r²SCAN predicts that a neutral vacancy on the tin sublattice (VSn) in Sn2Cu3Pd4 in C2/m (36-atom supercell) has a mean density of states in a window of roughly ±0.4 eV centred on E_F of 0.323 states/eV per atom. N12 gives NiIr7Ge4 in C2/m a mean density of states in a window of roughly ±0.4 eV centred on E_F of 0.618 states/eV per atom.